{"formula": "clean (001) surface of C54-type TiSi2", "case": "reaction Hf(NMe2)4 → C8H23HfN4* + H* (by C-H scission; Hf(NMe2)4 = tetrakis(dimethylamido)hafnium) at a full inhibitor layer of aniline (bound by aniline → C6H6N* + H*; 4.5 per nm²), at a gas pressure of 10 Pa, in a 1.57 nm² simulation cell", "xc": "transition-state theory on r2SCAN+rVV10", "remark": "not checked against measurements; a higher saddle may lie on the way; assumes that the H is carried off; the inhibitors move aside, over an unknown barrier; the slab has a lower form; with estimated vibrations", "log10 of the net rate per site in s⁻¹ at 150 °C, ignoring competing reactions": -31.4, "log10 of the net rate per site in s⁻¹ at 250 °C, ignoring competing reactions": -26.8, "log10 of the net rate per site in s⁻¹ at 350 °C, ignoring competing reactions": -23.7}
{"formula": "chlorinated (-111) surface of monoclinic HfO2 with terminal and bridging Cl coverages of 2.3 and 6.9 nm⁻², respectively", "case": "reaction Cl* + Hf(NEtMe)4 → NEtMe* + HfCl(NEtMe)3 (Hf(NEtMe)4 = tetrakis(ethylmethylamido)hafnium), at a gas pressure of 10 Pa, in a 1.31 nm² simulation cell", "xc": "transition-state theory on rev-vdW-DF2//r2SCAN+rVV10", "remark": "this method missed its lab check on sticking probabilities; includes the strain of a crowded layer", "log10 of the net rate per site in s⁻¹ at 150 °C, ignoring competing reactions": -17.3, "log10 of the net rate per site in s⁻¹ at 250 °C, ignoring competing reactions": -15.1, "log10 of the net rate per site in s⁻¹ at 350 °C, ignoring competing reactions": -13.6, "log10 of the net rate per site in s⁻¹ at 450 °C, ignoring competing reactions": -12.5}
{"formula": "bare (110) face of tungsten", "case": "reaction C8H17S* + H2O → OctSH + OH* at a full inhibitor layer of 1-octanethiol (bound by OctSH → C8H17S* + ½ H2; 6.1 per nm²), A = 1.48 nm² per cell", "xc": "RPBE//r2SCAN+rVV10", "remark": "r2SCAN+rVV10 missed its lab check on layers' densities and losses; a higher saddle may lie on the way", "apparent activation energy relative to the separated reactants [eV]": 1.97}
{"formula": "Cl-terminated α-cristobalite SiO2(101) (4.9 Cl/nm²)", "case": "reaction Cl* + Hf(MeCp)2Me(OMe) → Me* + Hf(MeCp)2Cl(OMe) (Hf(MeCp)2Me(OMe) = methoxo(methyl)bis(methylcyclopentadienyl)hafnium), A = 1.63 nm² per cell", "xc": "rev-vdW-DF2//r2SCAN+rVV10", "remark": "not checked against measurements", "ΔE, separated reactants → adsorbed products [eV]": -1.75, "overall reaction energy, separated reactants to separated products [eV]": -1.27, "by-product desorption energy [eV]": 0.48}
{"formula": "β-Si3N4(0001) with 6.0 OH and 6.0 NH per nm², carrying the product of Mo(cht)(CO)3 → Mo(cht)(CO)2* + CO", "case": "reaction Mo(cht)(CO)2* + H2 → MoH(CO)2(cht·H)*, at a gas pressure of 10 Pa, in a 1.50 nm² simulation cell", "xc": "transition-state theory on rev-vdW-DF2//r2SCAN+rVV10", "remark": "not checked against measurements; an approximate top, which may be no true saddle; the precursor's own reaction is doubtful; the product can fall back, so it assumes a further step that takes 1 s; the slab has a lower form; with estimated vibrations", "log10 of the net rate per site in s⁻¹ at 150 °C, ignoring competing reactions": -23.4, "log10 of the net rate per site in s⁻¹ at 250 °C, ignoring competing reactions": -21.1, "log10 of the net rate per site in s⁻¹ at 350 °C, ignoring competing reactions": -19.5, "log10 of the net rate per site in s⁻¹ at 450 °C, ignoring competing reactions": -18.4}
{"formula": "bare noncrystalline Al2O3", "case": "reaction HfCl4 → HfCl3* + Cl* at a full inhibitor layer of aniline (bound by aniline → C6H6N* + H*; 2.7 per nm²), at a gas pressure of 10 Pa, in a 1.11 nm² simulation cell", "xc": "transition-state theory on HSE06-D3(BJ)//r2SCAN+rVV10", "remark": "not checked against measurements; one patch of a glass that a learned potential made; with estimated vibrations", "log10 of the rate constant from the adsorbed state in s⁻¹ at 250 °C": -5.0}
{"formula": "amorphous WO3 with 4.1 OH per nm² (a model of tungsten's native oxide), carrying the product of O-H* + Ru(EtCp)(NC4H4) → O-Ru(EtCp)* + pyrrole", "case": "reaction Ru(EtCp)* + H2 → RuH* + EtCpH, 1.46 nm² cell", "xc": "optB88-vdW//r2SCAN+rVV10", "remark": "not checked against measurements; one patch of a glass that a learned potential made; the reference surface relaxed to a lower form", "ΔE, separated reactants → adsorbed products [eV]": 0.32, "net reaction energy with reactants and products at infinite separation and the surface annealed [eV]": 2.76}
{"formula": "bare Ru(0001)", "case": "triisobutylaluminium adsorbed on a full inhibitor layer of aniline (bound by aniline → C6H6N* + ½ H2; 1.9 per nm²), less one molecule per cell,, 1.57 nm² cell", "xc": "transition-state theory on rev-vdW-DF2//r2SCAN+rVV10", "remark": "not checked against measurements; with estimated vibrations", "Arrhenius activation energy for molecular desorption (250 °C) [eV]": 2.04, "150 °C rate constant for desorption as the intact molecule, as log10(k/s⁻¹)": -4.8, "250 °C rate constant for desorption as the intact molecule, as log10(k/s⁻¹)": -0.1, "350 °C rate constant for desorption as the intact molecule, as log10(k/s⁻¹)": 3.0}
{"formula": "bare Cu(111) compared with amorphous Al2O3 with 7.2 F per nm²", "case": "initial uptake of tetrakis(tert-butoxo)hafnium with no inhibitor, 10 Pa precursor partial pressure", "xc": "transition-state theory on r2SCAN+rVV10 (no better than guessing on published processes)", "remark": "this method missed its lab check on sticking probabilities; first steps on ideal surfaces, not a film's selectivity; one patch of a glass that a learned potential made; the slab has a lower form; this approach missed its lab check on selectivity; uptake on fluorinated Al2O3 may be too high", "log10 relative uptake rate of Cu(111) with respect to the fluorinated surface of Al2O3 at 150 °C": 0.0, "log10 relative uptake rate of Cu(111) with respect to the fluorinated surface of Al2O3 at 250 °C": -1.0}
{"formula": "4H-SiC(0001):H (one Si–H bond per topmost Si)", "case": "reaction Si-H* + MoF6 → Si-F* + MoHF5, A = 0.98 nm² per cell", "xc": "r2SCAN+rVV10", "remark": "this method missed its lab check on barriers; an electron probably moves on adsorption; on the hexagonally stacked one of this polytype's two terraces", "activation barrier relative to the adsorbed state [eV]": 1.29}
{"formula": "clean TiN(100) surface", "case": "RuO4 adsorbed on a full inhibitor layer of octylphosphonic acid (bound by OctPO3H2 → PC8H18O3* + ½ H2; 5.0 per nm²), less one molecule per cell,, at a gas pressure of 10 Pa, in a 1.78 nm² simulation cell", "xc": "transition-state theory on rev-vdW-DF2//r2SCAN+rVV10", "remark": "not checked against measurements; its electronic state is in doubt; with estimated vibrations", "log10 of the equilibrium site occupancy (fraction of sites) by the intact molecule at 250 °C, neglecting reactions": 0.0}
{"formula": "Si(100)-2×1 fully covered by H–Si–Si–NH2 dimers with the same orientation along the row", "case": "tetrakis(dimethylamido)hafnium adsorbed on a full inhibitor layer of butanethiol (bound by BuSH + NH2* → C4H9S* + NH3; 3.4 per nm²), less one molecule per cell,, at a gas pressure of 10 Pa, in a 1.18 nm² simulation cell", "xc": "transition-state theory on rev-vdW-DF2//r2SCAN+rVV10", "remark": "not checked against measurements; with estimated vibrations", "log10 of the equilibrium site occupancy (fraction of sites) by the intact molecule at 250 °C, neglecting reactions": -8.8}
{"formula": "hydroxylated rutile SnO2(110) carrying 4.7 terminal OH per nm² and 4.7 bridging OH per nm²", "case": "reaction O-H* + Ru(dmbd)(CO)3 → O-Ru(CO)3(dmbd·H)* (Ru(dmbd)(CO)3 = tricarbonyl(2,3-dimethylbutadiene)ruthenium), A = 1.29 nm² per cell", "xc": "optB88-vdW//r2SCAN+rVV10", "remark": "not checked against measurements; other bonds change too; sensitive to the slab's thickness", "ΔE, separated reactants → adsorbed products [eV]": -0.54}
{"formula": "bare WC(0001) with an outermost W layer", "case": "reaction Mo(CO)6 → Mo(CO)5* + CO*, A = 0.88 nm² per cell", "xc": "rev-vdW-DF2//r2SCAN+rVV10", "remark": "r2SCAN+rVV10 missed its lab check on barriers; a lower path may exist", "activation barrier relative to the adsorbed state [eV]": 4.43, "apparent activation energy relative to the separated reactants [eV]": -0.22}
{"formula": "amorphous RuO2 film on Ru(0001) bearing 3.8 OH/nm² (model of the native oxide on Ru)", "case": "reaction O-H* + HfCp2Cl2 → O-Hf(C5H5)2Cl* + HCl (HfCp2Cl2 = dichlorobis(cyclopentadienyl)hafnium), A = 1.57 nm² per cell", "xc": "optB88-vdW//r2SCAN+rVV10", "remark": "r2SCAN+rVV10 missed its lab check on barriers; a lower path may exist; includes a rearrangement of the surface; its electronic state is in doubt; one patch of a glass that a learned potential made", "activation barrier relative to the adsorbed state [eV]": 0.72}
{"formula": "wurtzite-phase ZnO(0001) hydroxylated to a coverage of 5.6 bridge-bonded OH per nm²", "case": "reaction [C6H5N]H* + MoCl5 → [C6H5N]MoCl4* + HCl at a full inhibitor layer of aniline (bound by aniline + OH* → C6H6N* + H2O; 4.9 per nm²), A = 1.44 nm² per cell", "xc": "optB88-vdW//r2SCAN+rVV10", "remark": "not checked against measurements; from a constrained structure, not a true saddle; the adsorbed precursor is ionized, so this holds only at about one per cell; the polar slab has an unscreened field", "activation barrier relative to the adsorbed state [eV]": 4.54}